At the PBE level, a (10-10)-oriented surface of hexagonal MoNiP2 (P6_3/mmc) (11.6 Å thick film) shows a density of states within about 0.2 eV of the Fermi level of 0.455 states/eV per atom. According to PBEsol, hexagonal ordered Hf0.25Zr0.75 (P-6m2) has a density of states within about 0.2 eV of the Fermi level of 0.977 states/eV per atom, a mean Fermi velocity of 3.069 10⁵ m/s, a shear modulus (Hill average) of 36.43 GPa, a Young's modulus (Hill average) of 97.69 GPa, an elastic constant C11 of 155.8 GPa and an elastic constant C12 of 71.89 GPa. At the PBE level, a thin (110)-oriented layer of Al2CoIr (around 8 Å in thickness) shows a density of states within about 0.2 eV of the Fermi level of 0.605 states/eV per atom. According to BLYP, a (001)-oriented surface of NaCl-type ScP (10.6 Å thick film) has a density of states within about 0.2 eV of the Fermi level of 0.112 states/eV per atom. At the revPBE level, a (110) film of PdZnAl (about 8 Å thick) shows a density of states within about 0.2 eV of the Fermi level of 0.382 states/eV per atom. At the PBEsol level, TiAl (C2/m) shows a density of states within about 0.2 eV of the Fermi level of 0.663 states/eV per atom and a mean Fermi velocity of 3.231 10⁵ m/s. According to PBEsol, a freestanding sheet of monoclinic WNbS4 (Cm) (3 layers thick) has a density of states within about 0.2 eV of the Fermi level of 0.473 states/eV per atom. At the PBE level, a thin (111)-oriented layer of Pt (thickness ~9 Å, Ru replacing the outermost Pt atoms) shows a density of states within about 0.2 eV of the Fermi level of 1.654 states/eV per atom.